{"formula": "Ni", "sg": "Fm-3m", "case": "step along [010] on the (100) surface, unreconstructed, one layer high, from the vicinal (701) surface with terraces 12.1 Å wide", "xc": "DFT (PBEsol)", "remark": "the same calculation in r2SCAN+rVV10 missed its lab check", "E_step per period along the step [meV]": 401, "E_step per unit length [meV/Å]": 115.8}
{"formula": "Rh", "sg": "Fm-3m", "case": "step along [1-10] on the (110) surface, unreconstructed, one layer high, from the vicinal (3 3 -1) surface with terraces 5.7 Å wide", "xc": "RPBE on rescaled PBEsol geometries", "remark": "the same calculation in r2SCAN+rVV10 missed its lab check; not converged with the slab's thickness or the k-mesh", "E_step per period along the step [meV]": -1, "E_step per unit length [meV/Å]": -0.4}
{"formula": "Ir", "sg": "Fm-3m", "case": "step along [1-10] on the (110) surface, unreconstructed, one layer high, from the vicinal (3 3 -1) surface with terraces 5.8 Å wide", "xc": "DFT (PBEsol)", "remark": "the same calculation in r2SCAN+rVV10 missed its lab check; not converged with the slab's thickness or the k-mesh; the unreconstructed terrace may be unstable against steps", "E_step per period along the step [meV]": -97, "E_step per unit length [meV/Å]": -35.7}
{"formula": "Pt", "sg": "Fm-3m", "case": "step along [010] on the (100) surface, unreconstructed, one layer high, from the vicinal (301) surface with terraces 5.9 Å wide", "xc": "LDA on rescaled PBEsol geometries", "remark": "the same calculation in r2SCAN+rVV10 missed its lab check", "E_step per period along the step [meV]": 314, "E_step per unit length [meV/Å]": 80.4}